Simulation summary

Within ωB97M-V//PBE0-D3(BJ), the gas-phase reaction SnH3F → SnH2F + H is found to have a bond dissociation enthalpy, ΔH_298 of 313.5 kJ/mol, a ΔrG (298 K, 1 bar) of 276 kJ/mol, a ΔrG (500 K, 1 bar) of 250 kJ/mol and a ΔrG (700 K, 1 bar) of 224 kJ/mol. Within ωB97M-V//ωB97X-D3(BJ), the O⁻ + Ti(OH) dissociation channel of isolated TiO(OH)⁻ (remark: not checked against measurements; unsure, as CCSD(T) disagrees; a ground state's spin is unsure) is found to have a dissociation energy at 0 K of 6.39 eV. An ordered monolayer of the carboxylic acid C13H23F3O2 (R-COOH → RCOO* + ½ H2, R = 12,12,12-trifluorododecyl) on clean Cu(111) (areal density 4.55 nm⁻², 1-molecule supercell) was studied in rev-vdW-DF2, where its tail gauche bond count equals 0 per cell, its average number of bonds to the surface equals 2 per molecule and its mean d(O_mol–Cu_surf) equals 2.03 angstrom. Within PBEsol, the BCC Mo asymmetric tilt GB (Σ3, GB planes (110)/(114), tilt axis [1-10]) (remark: the same calculation in r2SCAN missed its lab check) is found to have a GB energy of 1.671 J/m². Within r2SCAN+rVV10, the surface obtained by adsorbing 9.3 HCl per nm² on the bare (111) face of bixbyite-structured Y2O3 (surface area of 1.94 nm² per cell) (remark: a rebuilt layer, which a real surface needn't reach; from a provisional projection) is found to have a ⟨ICOHP⟩ of intact O–Y back bonds, before modification, surface O sites taking up 1 added H of -3.90 eV and a back-bond strength as mean ICOHP after modification, intact O–Y bonds of surface O bonded to 1 added H of -2.90 eV. Within ωB97M-V//ωB97X-D3(BJ), gaseous PtCl(CO) (name: carbonylchloroplatinum) (remark: not checked against measurements; unsure, as CCSD(T) disagrees) is found to have an electron affinity at the fixed neutral geometry of 3.16 eV, an AEA of 3.32 eV and a vertical photodetachment energy of the anion of 3.50 eV. the reaction Si2Cl6* → 2 SiCl3* on Si-terminated PtSi(011) (axes b < a < c) was studied in rev-vdW-DF2 (remark: not checked against measurements), where its reaction energy with each species adsorbed separately equals -1.73 eV. Within PBE0-D3(BJ), gaseous PMe2(NMe2) is found to have a shortest P-C distance, centre to ligand of 1.834 angstrom, a longest phosphorus-carbon distance from centre to ligand of 1.845 angstrom, a P-N bond length (central atom to ligand) of 1.705 angstrom, an intrinsic atomic orbital charge on the central P of 0.70 e and a q_Bader(P), central atom of 1.77 e. Within r2SCAN, an O atom (bonded to 3 Ga; to 1 In and 2 Ga without the defect; 3.52 Å from the defect) at interstitial H (charge -1; as a hydroxyl; nearest metals In at 2.6 Å, In at 2.7 Å, In at 2.9 Å, In at 2.9 Å and Ga at 3.2 Å) in amorphous In-Ga-Zn oxide (In:Ga:Zn = 3:2:1) (remark: such values missed their lab check; a learned potential made the glass; it may ionize in a larger cell; metals trap two of the electrons, and in HSE06 such forms are almost never as stable as charge +1; the sign means little, as η is near 1) is found to have a ¹⁷O quadrupolar coupling constant C_Q of -2.48 MHz and a quadrupolar asymmetry parameter ηQ of 0.92. the dipolar dissociation (DD) channel e⁻ + TaO(OH)3 → [OH]⁻ + [TaO(OH)2]⁺ + e⁻ (gas phase) was studied in r2SCAN-D4//ωB97X-D3(BJ) (remark: not checked against measurements), where its thermodynamic threshold energy at 0 K equals 11.56 eV. Within r2SCAN, a Zn atom (bonded to 4 O; 3.34 Å from the defect) at an O vacancy holding one H (charge +1; as H on metal; the missing O was bonded to 1 In, 2 Ga and 1 Zn; nearest metals Ga at 1.8 Å, Zn at 1.9 Å, In at 2.6 Å, Ga at 2.9 Å and Ga at 3.3 Å) in amorphous InGaZnO_x (In/Ga/Zn molar ratio 1/3/6) (remark: not checked against measurements; a learned potential made the glass; includes a lasting rearrangement of the glass; without the cell's charged background, about 0.2 eV higher per unit of positive charge; with the core hole its sign may differ) is found to have an initial-state ΔBE(Zn 1s) vs. the Zn mean in the defect-free film of -0.28 eV and an initial-state Zn 1s core-level binding energy shift relative to the same atom in the defect-free structure of -0.08 eV. the gas-phase reaction Sc(OiPr)3 → ScH(OiPr)2 + Me2CO was studied in transition-state theory on ωB97M-V//PBE0-D3(BJ) (remark: not checked against measurements; the saddle lies below the separated products; a lower saddle may have been missed), where its log10 of the high-pressure-limit rate constant in s⁻¹ at 200 °C equals -5.5, its log10 of the high-pressure-limit rate constant in s⁻¹ at 300 °C equals -1.2 and its log10 of the high-pressure-limit rate constant in s⁻¹ at 400 °C equals 1.8. A Mn-on-Ge substitution (MnGe) in rutile germanium oxide (ground-state configuration in each charge state) was studied in HSE06 (remark: the supercell may bias an open shell's anisotropy; not checked against measurements), where its change in charged-state formation energy at EF = VBM, q = -1, hydrostatic ΔV/V = -1.5% equals 136 meV, its change in charged-state formation energy at EF = VBM, q = -1, hydrostatic ΔV/V = +1.5% equals -132 meV, its formation energy at -2% (001) biaxial strain relative to the unstrained crystal, charge state -1, Fermi level at the valence band maximum equals 327 meV, its formation energy at +2% (001) biaxial strain relative to the unstrained crystal, charge state -1, Fermi level at the valence band maximum equals -269 meV, its change in defect formation energy at -1% strain under uniaxial stress along [100], charge state -1, Fermi level at the VBM equals 46 meV and its change in defect formation energy at +1% strain under uniaxial stress along [100], charge state -1, Fermi level at the VBM equals -36 meV. Within RPBE//rev-vdW-DF2, atomic H adsorbed on Rh(111) precovered with 6.0 Cl per nm² (1.01 nm² cell) (remark: the same calculation in rev-vdW-DF2 missed its lab check on clean surfaces) is found to have an E_form (ref. H2(g)) of -0.16 eV and an adsorption energy penalty vs. the clean surface (positive = weaker binding) of 0.21 eV. Within PBEsol on HSE06 geometries, a missing N atom (VN) in beta-trisilicon tetranitride (charge 0, spin 1/2, on the N site with 3 Si at a mean 1.73 Å, about Cs symmetry, nucleus: N with 3 Si at 1.73 to 1.74 Å, 1.74 Å from the atom with the most spin, mean of 2 alike) is found to have an isotropic ¹⁴N hfcc of 16.6 MHz, a ¹⁴N dipolar HFCC A_dip (A∥ = A_iso + 2A_dip) of 2.12 MHz, a ¹⁴N quadrupole coupling constant e²qQ/h of -2.12 MHz and an atomic spin population (Voronoi partitioning) of 0.045 electrons. The complex formed by a Si-on-In substitution and interstitial O (Si_{In}–O_{i}) in bixbyite indium sesquioxide (charge 0, spin 1/2, on the In site with 6 O at a mean 2.19 Å, about C1 symmetry, nucleus: O with 1 Si at 1.62 Å and 1 In at 2.47 Å, part of the defect, 2.09 Å from the atom with the most spin) was studied in DD-PBE0 on HSE06 geometries (remark: this charge is never the stable one), where its ¹⁷O isotropic hyperfine coupling constant equals -132 MHz, its axial component of the ¹⁷O hyperfine tensor, (A∥ − A_iso)/2 equals -46.6 MHz and its atomic spin population (Voronoi partitioning) equals 0.279 electrons.